baddeleyite (ZrO2), defect pair of a gallium-for-zirconium substitution and a niobium-for-zirconium substitution (GaZr–NbZr), charge -1, spin 1/2, about C1 symmetry, nucleus: Zr with 7 O at 2.06 to 2.27 Å, 3.43 Å from the atom with the most spin by DD-PBE0 on HSE06 geometries (remark: hardly checked against measurements for such a metal; the isotropic part is numerically unsure by about 3 MHz; the isotropic part lacks core polarization) => isotropic component of the ⁹¹Zr hyperfine tensor -11.8 MHz